Calculated properties

Formula & Symmetry & System & Theory & Remark & Lowest stable charge [e] \\
\hline
Si2CN4 & Aea2 & Ta on Si's site & HSE06 hybrid DFT & the carriers may be the host's own; a charge may not be stable; a further charge may be stable; this method missed its lab check & -2 \\